Calculations on a native Zn interstitial (Zn<sub>i</sub>) in silver zinc phosphate (No. 14) with r2SCAN with HSE06 band edges (remark: further charges may be stable) yield a number of unpaired spins in charge state +2 of 0.00, a number of unpaired spins in charge state +1 of 1 and a number of unpaired spins in charge state 0 of 0.00.